r²SCAN with semicore states predicts that an O atom (bonded to 1 In and 2 Ga at 1.84 to 2.11 Å) in amorphous In-Ga oxide (In:Ga = 1:5) (defect-free, quenched sample 5) (remark: such values missed their lab check; a learned potential made the glass) has a ¹⁷O quadrupole coupling constant (C_Q) of 4.13 MHz.
r²SCAN with semicore states gives an O atom (bonded to 2 Ga and 1 Zn at 1.84 to 1.95 Å) in amorphous GaZnO_x (Ga/Zn = 1/5) (pristine, quenched model 5) (remark: such values missed their lab check; a learned potential made the glass) a ¹⁷O quadrupole coupling constant (C_Q) of 4.09 MHz.
HSE06 on r²SCAN geometries gives an O atom (bonded to 2 Ga and 1 Zn; 4.00 Å from the defect) at interstitial H (charge -1; as H on metal; nearest metals Zn at 1.6 Å, Zn at 1.7 Å, Ga at 3.0 Å, Ga at 3.1 Å and Zn at 3.6 Å) in amorphous indium gallium zinc oxide with an atomic ratio of In:Ga:Zn = 1:1:4 (remark: such values missed their lab check; a learned potential made the glass; usually not the lowest form at this charge) a ¹⁷O quadrupole coupling constant (C_Q) of 5.82 MHz.
LAK on r²SCAN geometries predicts that an O atom (of a hydroxyl; neighbours Zn at 1.95 Å (which has 5 O), In at 2.10 Å (6 O); H at 0.983 Å; 0.98 Å from the defect) at interstitial H (charge +1; as a hydroxyl; nearest metals Zn at 2.3 Å, In at 2.6 Å, Ga at 2.8 Å, Zn at 2.9 Å and Ga at 2.9 Å) in amorphous indium gallium zinc oxide with an atomic ratio of In:Ga:Zn = 1:3:2 (remark: such values missed their lab check; a learned potential made the glass; includes a lasting rearrangement of the glass; the sign means little, as η is near 1) has a ¹⁷O quadrupole coupling constant (C_Q) of 5.89 MHz and an EFG asymmetry parameter η of 0.98.